Computed values

r²SCAN+SOC gives LiLu2NbO6 (P2_1/c, No. 14) (biaxial ε_∥ = +0.8%, (010) plane) (remark: doubtful) a directionally averaged hole effective mass (harmonic mean) of 2.647 m_0.
r2SCAN gives Y6MoO12 (R-3) (remark: doubtful) a directionally averaged hole effective mass (harmonic mean) of 2.179 m_0.
TPSS predicts that PbFCl-type BaFBr has a directionally averaged hole effective mass (harmonic mean) of 1.103 m_0.
HSE06 gives K2TaNbO6 (Cm, No. 8) (+2% uniaxial strain parallel to [001]) (remark: doubtful) a directionally averaged hole effective mass (harmonic mean) of 1.589 m_0.
r2SCAN gives Zn3CdGa2N2O4 (P1, No. 1) (+1.5% strain along the [100] axis, no transverse cell relaxation) a directionally averaged hole effective mass (harmonic mean) of 0.480 m_0, a ΔE vs. the undeformed cell of 2.244 meV per atom and a uniaxial stress (+ tensile, − compressive) of 3.984 GPa.
OFR2 gives zinc-blende SiGe (F-43m) (+2% uniaxial strain along [001], other dimensions held) a directionally averaged hole effective mass (harmonic mean) of 0.157 m_0, a ΔE vs. the undeformed cell of 3.176 meV per atom and a uniaxial stress (+ tensile, − compressive) of 2.765 GPa.
r²SCAN+D4 gives C14H16Cl2N2O6 (P-1, No. 2) ((100) plane strained biaxially by +2.4%, remaining dimensions unchanged) (remark: doubtful: the result may have an error that comes from the set-up or the analysis) a directionally averaged hole effective mass (harmonic mean) of 5.725 m_0.
r²SCAN+D3(BJ)-ATM predicts that monoclinic Cu2SiS3 (biaxial ε_∥ = +3%, (001) plane) has a directionally averaged hole effective mass (harmonic mean) of 1.038 m_0, a ΔE vs. the undeformed cell of 16.79 meV per atom and a ⟨σ_∥⟩ (tension positive) of 5.002 GPa.
PBEsol gives Ca3SrTa2O9 (P-3m1) (remark: doubtful) a directionally averaged hole effective mass (harmonic mean) of 1.725 m_0.
r2SCAN predicts that CuAu-type CuInS2 has a directionally averaged hole effective mass (harmonic mean) of 0.235 m_0 and a median energy of optical excitations of 4.530 eV. When CuInS2 (roquesite, I-42d) is measured, the hole mass is 1.3 m_e (Hall effect).
r2SCAN predicts that KSrBi (P4/nmm, No. 129) (remark: doubtful) has a directionally averaged hole effective mass (harmonic mean) of 1.451 m_0.
PBEsol gives K4Pb4As2SbP (Cm, No. 8) a directionally averaged hole effective mass (harmonic mean) of 0.458 m_0.
WC gives AgInGeSe4 (I-4, No. 82) a directionally averaged hole effective mass (harmonic mean) of 0.191 m_0.
GLLB-SC gives Hf3Br2Cl4 (P3m1, No. 156) a directionally averaged hole effective mass (harmonic mean) of 0.597 m_0.
PBEsol+SOC predicts that MgCdO2 (P4/nmm, No. 129) (remark: doubtful) has a directionally averaged hole effective mass (harmonic mean) of 0.743 m_0.
r2SCAN predicts that ZrSi5Ge6 (C222, No. 21) (remark: doubtful) has a directionally averaged hole effective mass (harmonic mean) of 2.017 m_0.
rVV10 predicts that C10H3Br2Cl2IN2 (P1, No. 1) (at 2 GPa) (remark: doubtful) has a directionally averaged hole effective mass (harmonic mean) of 3.617 m_0.
PBEsol predicts that pyrochlore Lu2Pt2O7 (biaxial ε_∥ = -1.2%, (111) plane) has a directionally averaged hole effective mass (harmonic mean) of 1.334 m_0, a median energy of optical excitations of 5.521 eV, a ΔE vs. the undeformed cell of 4.380 meV per atom and a ⟨σ_∥⟩ (tension positive) of -4.853 GPa.
PBEsol predicts that MgHg2Zn2S5 (C2221) has a directionally averaged hole effective mass (harmonic mean) of 0.319 m_0.
optB88-vdW predicts that Rb2CaMgSb2 (P-4m2, No. 115) has a directionally averaged hole effective mass (harmonic mean) of 0.832 m_0, a VRH shear modulus G of 10.75 GPa, a polycrystalline Young's modulus (Hill) of 27.73 GPa, a C11 of 44.13 GPa and a C12 of 11.05 GPa.
vdW-DF-cx predicts that MgCN2 (R-3m, No. 166) (-3% strain along the [0001] axis, no transverse cell relaxation) has a directionally averaged hole effective mass (harmonic mean) of 1.185 m_0, a ΔE vs. the undeformed cell of 12.16 meV per atom and a uniaxial stress (+ tensile, − compressive) of -11.88 GPa.
r2SCAN predicts that MgCdZn2S4 (I-42m, No. 121) (biaxial ε_∥ = +0.75%, (001) plane) has a directionally averaged hole effective mass (harmonic mean) of 0.487 m_0, a ΔE vs. the undeformed cell of 0.484 meV per atom and a ⟨σ_∥⟩ (tension positive) of 0.530 GPa.
r²SCAN+rVV10 predicts that C4H5NO3 (P2_12_12_1, No. 19) (at 4 GPa) has a directionally averaged hole effective mass (harmonic mean) of 6.480 m_0.
r2SCAN predicts that Cs4Au2SbP (Amm2) has a directionally averaged hole effective mass (harmonic mean) of 1.021 m_0.